compound; system; method; remark; result
8-formula-unit anatase TiO2 cell containing 1 Er_Ti and 1 F_O; lowest arrangement found, stress-free, space group Cmm2, the ideal anatase cell's axes a ≤ b, single domain at 0 K and fixed strain; r²SCAN+rVV10 with PBEsol's Born charges and ε∞; "this method missed its lab check; a very soft mode makes the permittivity uncertain along one axis; functionals disagree over twofold along one direction; functionals disagree on whether it's polar; the cell is polar, so this may be a frozen ferroelectric's response"; "average total (electronic + ionic) dielectric constant 85.4; static dielectric constant along a 43.5; static ε_r along b 190; static dielectric constant along c 22.9"
P42/nmc-phase Hf0.5Zr0.5O2 with 6.25% Y and 6.25% Sc cation substitution, compensated by vacancies on 3.12% of the O sites; stress-free, one quasi-random Hf14Zr14Y2Sc2O62 cell; HSE06; "the same calculation in r2SCAN+rVV10 missed its lab check; the tetragonal cell is distorted, and is tetragonal only on average"; "one third of the trace of the static dielectric tensor at fixed strain 33.5; lowest principal clamped static permittivity ε^S 21.5; intermediate principal static dielectric constant at constant strain 34.7; largest principal low-frequency dielectric constant, clamped (fixed strain) 44.3"